First-principles data

crystal; system; functional; remark; result
the gas-phase reaction MoF2(OH)3 → MoF2(OH)2 + OH; -; CCSD(T)//PBE0-D3(BJ); not checked against measurements; bond-breaking enthalpy at 298 K 340.9 kJ mol⁻¹
gas-phase reaction As(NMe2) → As + NMe2; -; r²SCAN-D4//PBE0-D3(BJ); "not checked against measurements; a ground state's spin is unsure"; bond-breaking enthalpy at 298 K 203.3 kJ mol⁻¹
the gas-phase reaction SnCl3(hfac) → SnCl3 + hfac; hfac: hexafluoroacetylacetonato; PBE0-D3(BJ); not checked against measurements; "bond-breaking enthalpy at 298 K 283.4 kJ mol⁻¹; reaction entropy at 298 K and 1 bar 210 J/(mol K)"
gas-phase reaction Si(allyl)(NMe2)3 → Si(NMe2)3 + allyl; -; PBE0-D3(BJ); not checked against measurements; "bond-breaking enthalpy at 298 K 299.7 kJ mol⁻¹; reaction entropy at 298 K and 1 bar 196 J/(mol K)"
gas-phase reaction GeH3 → GeH2 + H; -; ωB97M-V//PBE0-D3(BJ); -; "bond-breaking enthalpy at 298 K 237.7 kJ mol⁻¹; ΔrG (298 K, 1 bar) 206 kJ mol⁻¹; ΔrG (500 K, 1 bar) 184 kJ mol⁻¹; ΔrG (700 K, 1 bar) 162 kJ mol⁻¹"
gas-phase reaction NbF4(NCO) → NbF4 + NCO; -; r²SCAN-D4//PBE0-D3(BJ); not checked against measurements; bond-breaking enthalpy at 298 K 384.8 kJ mol⁻¹
the gas-phase reaction La(NMe2)3 → La(NMe2)2 + NMe2; -; PBE0-D3(BJ); not checked against measurements; "bond-breaking enthalpy at 298 K 318.7 kJ mol⁻¹; reaction entropy at 298 K and 1 bar 185 J/(mol K)"
the gas-phase reaction MnH(CO)5 → MnH(CO)4 + CO; -; CCSD(T)//PBE0-D3(BJ); a large T1 diagnostic; bond-breaking enthalpy at 298 K 188.3 kJ mol⁻¹
gas-phase reaction PtF4 → PtF3 + F; -; CCSD(T)//PBE0-D3(BJ); "not checked against measurements; spin-orbit coupling is treated only roughly; the program warned about an electronic state"; bond-breaking enthalpy at 298 K 244.5 kJ mol⁻¹
the gas-phase reaction SnMeCl3 → SnMeCl2 + Cl; -; ωB97M(2)//PBE0-D3(BJ); -; bond-breaking enthalpy at 298 K 373.0 kJ mol⁻¹
the gas-phase reaction Zr(OMe)3(SMe) → Zr(OMe)3 + SMe; -; ωB97M(2)//PBE0-D3(BJ); not checked against measurements; bond-breaking enthalpy at 298 K 350.6 kJ mol⁻¹
gas-phase reaction Cu(MeCp)2 → Cu(MeCp) + MeCp; -; r²SCAN-D4//PBE0-D3(BJ); not checked against measurements; bond-breaking enthalpy at 298 K 248.8 kJ mol⁻¹
gas-phase reaction MgF → Mg + F; -; r²SCAN-D4//PBE0-D3(BJ); not checked against measurements; bond-breaking enthalpy at 298 K 458.3 kJ mol⁻¹
gas-phase reaction GaH3(PMe3) → GaH3 + PMe3; -; ωB97M-V//PBE0-D3(BJ); this method missed its lab check; "bond-breaking enthalpy at 298 K 93.0 kJ mol⁻¹; ΔrG (298 K, 1 bar) 53 kJ mol⁻¹; ΔrG (500 K, 1 bar) 24 kJ mol⁻¹; ΔrG (700 K, 1 bar) -4 kJ mol⁻¹"
gas-phase reaction TaF2 → TaF + F; -; r²SCAN-D4//PBE0-D3(BJ); "a ground state's spin is unsure; spin-orbit coupling is treated only roughly; the program warned about an electronic state"; bond-breaking enthalpy at 298 K 688.4 kJ mol⁻¹
the gas-phase reaction SiCl(NMe2)3 → Si(NMe2)3 + Cl; -; ωB97M(2)//PBE0-D3(BJ); -; bond-breaking enthalpy at 298 K 499.9 kJ mol⁻¹